Computed values

When PbGe8C [R3m, #160] is calculated with PET-OMAD-S (machine-learned potential), the B0 is 63 GPa.
When Al2Ga2As3Sb [Amm2] is calculated with PET-OMat-S+D3(BJ) (machine-learned potential), the B0 is 64 GPa.
When In2AgSn2 [P-3m1] is calculated with PET-OMAD-S (machine-learned potential), the B0 is 46 GPa.
When Ti2ZnAl [I4/mmm, #139] is calculated with DFT-HSE06, the B0 is 117 GPa.
We ran BEEF-vdW on ScZr2Al [P4/mmm, #123] and found that its B0 is 85 GPa.
When MgZnRh2N2 [P4/mmm, #123] is calculated with DFT-r2SCAN, the B0 is 171 GPa.
We ran DFT-PBEsol on Sc3GaO [Pm-3m, #221] and found that its B0 is 115 GPa.
When Cs2As2TeSSe4 [P1] is calculated with PET-MAD-S 1.6 (machine-learned potential), the B0 is 13 GPa.
We ran DFT-PBEsol on Cs2Rb2Li2BiSb [Pm] and found that its B0 is 13 GPa.
When Mg6SnAl [P4/mmm] is calculated with DFT-PBEsol, the B0 is 46 GPa.
We ran DFT-HSE06 on Zn3Al [I4/mmm, #139] and found that its B0 is 74 GPa.
We ran PET-MAD-S 1.6 (machine-learned potential) on NbV5Ir2 [P-4m2] and found that its B0 is 199 GPa.
When PdAg7 [Fm-3m] is calculated with MACE-MPA-0 (machine-learned potential), the B0 is 92 GPa.
When TiTaMo4 [Cmmm, #65] is calculated with DFT-PBEsol, the B0 is 236 GPa.
We ran rVV10 on W2Mo2Te5SSe2 [Pm, #6] (remark: doubtful: it relaxed to a cell whose proportions differ from the given one's by over 8%) and found that its B0 is 44 GPa.
When Hf2TiN [Immm, #71] is calculated with PET-OMat-S (machine-learned potential), the B0 is 141 GPa.
We ran SG4 on RbLi5Bi2 [P3m1, #156] and found that its B0 is 17 GPa.
When SrAg2GaGe [I4mm] is calculated with MACE-MPA-0 (machine-learned potential), the B0 is 55 GPa.
We ran DFT-PBEsol on RuCuAl2 [Cm] and found that its B0 is 161 GPa.
We ran DFT-PBEsol on IrCuAl2 [P63mc] and found that its B0 is 159 GPa.
We ran DFT-HSE06 on Ca2PdNiZn [Imm2] and found that its B0 is 60 GPa.
When Ta2VGe6 [C222, #21] is calculated with DFT-PBEsol, the B0 is 160 GPa.
When BaNiZnF6 [P312, #149] is calculated with DFT-PBEsol, the B0 is 69 GPa.
We ran DFT-HSE06 on TaMoRu4Pt2 [I4/mmm, #139] and found that its B0 is 327 GPa.
When Cd2Be2S3Se [Pmm2] is calculated with PET-OMat-S (machine-learned potential), the B0 is 66 GPa.
When BaInBO3F2 [P63/m] is calculated with PET-MAD-S 1.6+D3(BJ) (machine-learned potential), the B0 is 75 GPa.
When HgAl2Se2 [R-3m] is calculated with DFT-PBEsol (remark: doubtful: it relaxed to a cell whose proportions differ from the given one's by over 8%), the B0 is 20 GPa.
When Na2YAgBr6 [R3] is calculated with DFT-HSE06, the B0 is 12 GPa.
We ran SevenNet-l3i5 (machine-learned potential) on TaFe3Ni2 [Fmm2, #42] (remark: doubtful: it relaxed to a cell whose proportions differ from the given one's by over 8%) and found that its B0 is 211 GPa.
We ran SevenNet-l3i5 (machine-learned potential) on TiNbCu4Al2 [Pmm2, #25] and found that its B0 is 138 GPa.
We ran DFT-PBEsol on Co4Pd [Immm] and found that its B0 is 226 GPa.
We ran DFT-PBEsol on RbAgAlF6 [C2, #5] and found that its B0 is 31 GPa.